Calculated properties

Calculations on a neutral selenium monovacancy (site 3 of 5) in monoclinic ordered Hf0.2Zr0.8Se2 (C2/m) (30 atoms/cell) with optB88-vdW (remark: doubtful: the moment doesn't fit the electron count, so bands are partly filled on this k-mesh) yield a net spin moment of the cell of 1.031 μB and a largest spin moment on one atom of 0.238 μB.

Calculations on cubic Ca2Rh (111) (Fm-3m) (7.9 Å thick) with HSE06 yield a density of states within about 0.2 eV of the Fermi level of 0.616 states/eV per atom.

Calculations on a cobalt substitutional on nickel in cubic Ni4UZn (F-43m) (1 out of 16) with PBEsol yield a substitution energy of 0.17 eV.

With PET-OMAD-S (machine-learned potential), we obtain for monoclinic Ir2La2PdZn (C2/m) a bulk modulus of 130 GPa.

Calculations on a neutral oxygen monovacancy (site 1 of 4) in σ-Ni2O7P2 (44 atoms/cell) with BEEF-vdW (remark: not the ground state) yield a net spin moment of the cell of 16 μB and a largest spin moment on one atom of 1.650 μB.

Calculations on monoclinic Ag7AlAuGeSb (Cm) with PBEsol yield an energy of formation of -0.01 eV per atom.

Calculations on cubic Cu4RhTa (F-43m) with r²SCAN-L yield a density of states within about 0.4 eV of the Fermi level of 0.404 states/eV per atom.

Calculations on rhombohedral AgAu2Mg4Rh (R-3m) with MS0 yield a density of states within about 0.4 eV of the Fermi level of 0.322 states/eV per atom.

With HSE06, we obtain for an aluminum substitutional on tin in monoclinic Bi2Pd6Sn (Cm) (1 out of 4) a substitution energy of -0.36 eV.

Calculations on trigonal ordered Ta0.75Nb0.25Se2 (P-3m1) with HSE12s (remark: doubtful: it includes the strain energy of another functional's geometry) yield an energy of mixing from TaSe2 and NbSe2 in the P-3m1 structure of -2.154 meV/atom.

Calculations on a neutral platinum monovacancy (site 3 of 4) in tetragonal AuPt9V2 (P4/mmm) (24 atoms/cell) with AM05 yield a density of states within about 0.4 eV of the Fermi level of 1.025 states/eV per atom, a spin polarisation near the Fermi level of 11.78 % and a largest spin moment on one atom of 0.525 μB.

Calculations on tetragonal AlCaPt2Si (P4/nmm) with PET-OMat-S (machine-learned potential) (remark: without LO-TO splitting) yield a top optical phonon of 359 cm⁻¹.